First-principles data

β-ruthenium tetraphosphide (010), 13.2 Å film
functional: PBE
surface energy γ: 1.55 J/m²

SrGa2H2 (P-3m1), (11-20) surface, 4.4 Å film
functional: PBE
surface energy γ: 0.76 J/m²

LiPd₂Cu (110) (Fm-3m, cubic), 4.2 Å film
functional: PBEsol
remark: doubtful: it includes the strain energy of another functional's geometry
surface energy γ: 1.38 J/m²

RbAuS (100) (Cmcm, orthorhombic), 6.6 Å film
functional: SevenNet-l3i5 (machine-learned potential)
surface energy γ: 0.11 J/m²

Ba2N (R-3m), (10-11) surface, 6.7 Å film
functional: PBEsol
surface energy γ: 0.28 J/m²

InGaAl2N4 (P3m1), (11-20) surface, 6.5 Å film
functional: AM05
remark: doubtful: it includes the strain energy of another functional's geometry
surface energy γ: 1.69 J/m²

ThCu2Si2 (I4/mmm), (100) surface, 6.1 Å film
functional: LDA
remark: doubtful: it includes the strain energy of another functional's geometry
surface energy γ: 1.92 J/m²

Ba₂TiMnSb₄ (100) (I-4m2, tetragonal), 11.1 Å film
functional: r2SCAN
remark: doubtful: it includes the strain energy of another functional's geometry
surface energy γ: 0.76 J/m²

PtNi3Al4 (Cmmm), (100) surface, 14.6 Å film
functional: MACE-MPA-0 (machine-learned potential)
surface energy γ: 1.93 J/m²

rutile-type ruthenium(IV) oxide (100), 6.7 Å film
functional: PBE
remark: doubtful: it includes the strain energy of another functional's geometry
surface energy γ: 1.40 J/m²

barium tritelluride (100) (P-42₁m, tetragonal), 15.8 Å film
functional: PET-MAD-S 1.6 (machine-learned potential)
surface energy γ: 0.26 J/m²

Mg5ZnO6 (C2/m), (100) surface, 12.7 Å film
functional: PBEsol
surface energy γ: 1.00 J/m²

CuAl2 (Cmmm), (010) surface, 17.4 Å film
functional: PW91
remark: doubtful: it includes the strain energy of another functional's geometry
surface energy γ: 0.99 J/m²

CoNi2Cu (Pmm2), (110) surface, 6.0 Å film
functional: SevenNet-0 (machine-learned potential)
surface energy γ: 1.65 J/m²

HfZrN (100) (Pmn2₁, orthorhombic), 6.6 Å film
functional: LDA
remark: doubtful: it includes the strain energy of another functional's geometry
surface energy γ: 2.74 J/m²

Mn₂PAs (010) (Pmc2₁, orthorhombic), 5.9 Å film
functional: PET-OMat-S (machine-learned potential)
surface energy γ: 1.75 J/m²

RuPdNiSi₆ (100) (I4mm, tetragonal), 7.8 Å film
functional: PET-OMat-S (machine-learned potential)
surface energy γ: 1.05 J/m²

HfMoSi (010) (Pnma, orthorhombic), 3.5 Å film
functional: PET-OMat-S (machine-learned potential)
surface energy γ: 2.39 J/m²

TaVC₂ (10-10) (R-3m, rhombohedral), 4.4 Å film
functional: PET-OMat-S (machine-learned potential)
surface energy γ: 3.22 J/m²

Sn2CGe (R3m), (11-20) surface, 5.8 Å film
functional: PBEsol
surface energy γ: 0.42 J/m²

Al₃NAs₂ (100) (I-4m2, tetragonal), 3.8 Å film
functional: PET-OMAD-S (machine-learned potential)
surface energy γ: 0.66 J/m²

InGaP₂ (11-20) (P3m1, trigonal), 10.0 Å film
functional: PBEsol
surface energy γ: 0.62 J/m²

NiCu₃ (11-20) (R-3m, rhombohedral), 6.2 Å film
functional: PBE
remark: doubtful: it includes the strain energy of another functional's geometry
surface energy γ: 2.13 J/m²

PtAgCuZn (110) (Pmm2, orthorhombic), 11.2 Å film
functional: r2SCAN
surface energy γ: 1.19 J/m²